First-principles data

Calculations on the gas-phase reaction MoI3 → MoI2 + I with PBE0-D3(BJ) yield an initial-state Mo-I bond length for the ligand that is lost of 2.580 Å, a Wiberg-Mayer bond order to the leaving group (total) of 1.04, a k_rel (relaxed force constant) of the bond undergoing dissociation of 184 N/m, a q_Bader(LG), reactant (LG = leaving group) of -0.38 e and a vertical electronic dissociation energy (unrelaxed fragments) of 283 kJ/mol.

With PBE0-D3(BJ), we obtain for the gas-phase reaction MoI4 → MoI3 + I an initial-state Mo-I bond length for the ligand that is lost of 2.567 Å, a Wiberg-Mayer bond order to the leaving group (total) of 1.09, a k_rel (relaxed force constant) of the bond undergoing dissociation of 193 N/m, a q_Bader(LG), reactant (LG = leaving group) of -0.31 e and a vertical electronic dissociation energy (unrelaxed fragments) of 270 kJ/mol.